r2SCAN+rVV10 run on ordered Zr0.25Ti0.75Se2 [R-3m] finished: formation energy from the elements = -1.35 eV per atom
r2SCAN-L run on Co2As (dicobalt arsenide) [I4/mmm] finished: formation energy from the elements = -0.06 eV per atom; vs expt.: Co2As (phase not stated): formation enthalpy = -13.5 kcal/mol (298 K)
PET-OMat-S (machine-learned potential) run on CoCuSb [F-43m] finished: formation energy from the elements = 0.27 eV per atom
r2SCAN meta-GGA run on In3TiSn2O6 [C2/m] finished: formation energy from the elements = -1.55 eV per atom
HSE06 hybrid DFT run on Sc5Ga4 [C2/m] finished: formation energy from the elements = -0.57 eV per atom
r2SCAN meta-GGA run on La3TiAl2O9 [P-3m1] finished: formation energy from the elements = -3.61 eV per atom
mBEEF run on Sr2AuPd3Ga4 [P-4m2] (remark: doubtful: it includes the strain energy of another functional's geometry) finished: formation energy from the elements = -0.80 eV per atom
MACE-MPA-0 (machine-learned potential) run on CoPd4Ni8 [C2/m] finished: formation energy from the elements = 0.04 eV per atom
HSE06 hybrid DFT run on InP [Pm-3m] (remark: doubtful: it includes the strain energy of another functional's geometry) finished: formation energy from the elements = 0.44 eV per atom; vs expt.: InP (F-43m): formation enthalpy = -88.7 kJ/mol (298 K)
DFT (PBEsol) run on MgSnF6 (magnesium hexafluorostannate) [Fm-3m] finished: formation energy from the elements = -2.92 eV per atom
SCAN run on ordered WPtS1.5Se2.5 [Pm] (remark: doubtful: it includes the strain energy of another functional's geometry) finished: formation energy from the elements = -0.46 eV per atom
PBEsol+D3(BJ) run on NaLaPb2O6 [P4/mmm] (remark: doubtful: it includes the strain energy of another functional's geometry) finished: formation energy from the elements = -1.64 eV per atom
PET-MAD-S 1.6 (machine-learned potential) run on Mg3PdGa2Al3 [P-62m] finished: formation energy from the elements = -0.34 eV per atom
DFT (PBEsol) run on CaAl2Te4 [I422] finished: formation energy from the elements = -0.73 eV per atom
DFT (PBEsol) run on Hf3PtS4Te4 [R3m] finished: formation energy from the elements = -0.97 eV per atom
DFT-LDA run on Ti4CoAl3 [Cm] (remark: doubtful: it includes the strain energy of another functional's geometry) finished: formation energy from the elements = -0.26 eV per atom
RPA@r2SCAN run on Rh2Al3 [P-3m1] finished: formation energy from the elements = -0.81 eV per atom
DFT (PBEsol) run on ordered In0.5Ga0.5Bi [C2/m] finished: formation energy from the elements = 0.04 eV per atom
DFT (PBEsol) run on Zr3Ir2Cu [Cmmm] finished: formation energy from the elements = -0.63 eV per atom
r2SCAN meta-GGA run on Ca2Pt2Ga [Immm] finished: formation energy from the elements = -1.03 eV per atom
HSE06 hybrid DFT run on AgAlPbSe4 [I-4] finished: formation energy from the elements = -0.49 eV per atom
r2SCAN meta-GGA run on ScTiCu2Si2 [P21/m] finished: formation energy from the elements = -0.61 eV per atom
r2SCAN meta-GGA run on HfGe2 (hafnium digermanide) [I4/mmm] finished: formation energy from the elements = -0.22 eV per atom
optB88-vdW run on Au2ZnGa3 [Pn-3m] (remark: doubtful: it includes the strain energy of another functional's geometry) finished: formation energy from the elements = -0.11 eV per atom
GAM run on ordered Hg0.25Mg0.75S [R3m] finished: formation energy from the elements = -0.78 eV per atom
MACE-MPA-0 (machine-learned potential) run on Cs2PtBi2 [Cmcm] finished: formation energy from the elements = -0.38 eV per atom
r2SCAN+D3(BJ) run on C24H15F6O8PTe8 [P-1] finished: formation energy from the elements = -0.37 eV per atom
rev-vdW-DF2 run on PNS2Cl6 [Immm] finished: formation energy from the elements = -0.41 eV per atom
vdW-DF-C09 run on Li2SiWO6 [R-3], R-3 ordering, 0% unlike pairs (remark: doubtful: it includes the strain energy of another functional's geometry) finished: formation energy from the elements = -2.33 eV per atom
SevenNet-0 (machine-learned potential) run on CaYPTe [R3m] finished: formation energy from the elements = -1.55 eV per atom
HSE06 hybrid DFT run on BaIrPtO6 [P312] finished: formation energy from the elements = -1.14 eV per atom
PET-MAD-S 1.6 (machine-learned potential) run on Sn5C3Ge2 [P3m1] finished: formation energy from the elements = 0.68 eV per atom